Calculations on Ca2Au7Ga (P-4m2) with r2SCAN yield an absorption of a small sphere in water (400 to 700 nm) of 29 μm²/μm³ and an absorption of a small sphere in water (700 to 1350 nm) of 4.5 μm²/μm³.
Calculations on HfTa3Co2 (Fmm2) with r2SCAN yield an absorption of a small sphere in water (400 to 700 nm) of 12 μm²/μm³ and an absorption of a small sphere in water (700 to 1350 nm) of 3.7 μm²/μm³.